DFT results

Ag3 Cu1 Ni2 (No. 38); GGA-PBEsol; average distance d_avg from Ag to the 12 nearest atoms 2.717 Å
Ag1 Au2 In4 Sn3 (No. 38); GGA-PBEsol; average distance d_avg from Ag to the 12 nearest atoms 3.238 Å
Ag1 Cu1 Ni1 (No. 63); GGA-PBEsol; average distance d_avg from Ag to the 12 nearest atoms 2.650 Å
Ag3 Li1 (No. 44); GGA-PBE; average distance d_avg from Ag to the 12 nearest atoms 2.900 Å
Ag1 Zn1 Zr4 (No. 65); GGA-PBE; average distance d_avg from Ag to the 12 nearest atoms 3.078 Å